Q: What does r2SCAN+rVV10 give for the (110) surface of ordered Sn0.5Ge0.5 (F-43m, cubic)?
A: The WF is 4.65 eV.